Simulation summary

Au2CdSc4Tl in P4/mmm, superlattice with a 1 + 1 repeat by SevenNet-l3i5 (machine-learned potential) -> formation energy from the elements -0.55 eV atom⁻¹
InGaP2 in Cmmm, 1 + 1 superlattice by mBJ -> hole conductivity effective mass (directional harmonic mean) 0.350 m_0